Simulation summary

Within MACE-MPA-0 (machine-learned potential), HgBa2CuO4 in P4/mmm (-1.5% biaxial strain in the (001) plane) is found to have a lowest q = 0 optical phonon frequency ν_opt (minus sign if imaginary) of 49.61 cm^-1. rhombohedral Mg2TiSiO6 in R3, No. 146 (uniaxial [11-20] strain of -2.4%) was studied in PET-OMat-S (machine-learned potential), where its energy difference ΔE with respect to the unstrained lattice equals 4.945 meV per atom and its uniaxial normal stress (compression negative) equals -6.675 GPa.